r2SCAN run on a-InGaZnO4 (cooling rate 270 K/ps), O atom (bonded to 1 In and 2 Ga; 3.71 Å from the defect) at an O vacancy holding one H (charge +1; as H on metal; the missing O was bonded to 1 In, 1 Ga and 2 Zn; nearest metals Ga at 1.9 Å, Zn at 2.4 Å, Zn at 2.5 Å, In at 2.8 Å and Ga at 3.3 Å) (remark: such values missed their lab check; a learned potential made the glass) finished: ¹⁷O NMR quadrupolar coupling parameter C_Q = 5.45 MHz, asymmetry parameter of the nuclear quadrupole interaction = 0.39